Computed values

According to DD-PBE0, self-trapped holes (a peroxide at charge +2) in amorphous In-Ga-Zn oxide (In:Ga:Zn = 10:1:1) (on atoms within a few Å of an O site at the top of the valence band, originally bonded to In at 2.04 Å, In at 2.06 Å, In at 2.11 Å, Fermi level at the conduction band minimum, against the perfect film) (remark: a learned potential made the glass; not checked against measurements, and a related check on crystals missed; one site in one model) has an E^f (q = +2) of 2.71 eV. At the PBEsol on r2SCAN geometries level, the anti-phase boundary on the (110) plane in ZnTe (zinc telluride) (F-43m) (after in-plane rigid-body translation from the ideal structure, free electron concentration 2×10²⁰ cm⁻³) (remark: not checked against measurements) shows a planar fault energy of 1020 mJ/m².